| Compound | Symmetry | Functional | Result |
|---|---|---|---|
| Fe₄O₅ | Cmcm, orthorhombic | PBE+U | mass per unit volume 5.37 g/cm3 |
| cesium hexachloroantimonate | R-3, rhombohedral | PBE | mass per unit volume 2.79 g/cm3; E_hull (compound itself excluded from the hull) 14 meV per atom; cohesive energy of the solid 2.61 eV/atom |
| La2MgTcO6 | P21/c | r2SCAN | mass per unit volume 6.58 g/cm3; E_hull (compound itself excluded from the hull) 37 meV per atom; cohesive energy of the solid 6.31 eV/atom |
| Cr₂RbF₆ | P2₁/c, monoclinic | r²SCAN+U | mass per unit volume 3.85 g/cm3; E_hull (compound itself excluded from the hull) -9 meV per atom |
| Fe₂CaSi₂ | I4/mmm, tetragonal | r2SCAN | mass per unit volume 4.42 g/cm3; cohesive energy of the solid 4.50 eV/atom; N(EF) 0.395 per eV per atom |
| HgCuI₃ | C222₁, orthorhombic | r²SCAN+rVV10 | mass per unit volume 6.23 g/cm3; cohesive energy of the solid 2.12 eV/atom |
| SnCaF₆ | Cmcm, orthorhombic | r2SCAN | mass per unit volume 2.76 g/cm3; E_hull (compound itself excluded from the hull) 40 meV per atom; cohesive energy of the solid 4.61 eV/atom |
| SnS8 | I-4 | PBE | mass per unit volume 1.93 g/cm3; E_hull (compound itself excluded from the hull) 67 meV per atom; cohesive energy of the solid 3.13 eV/atom |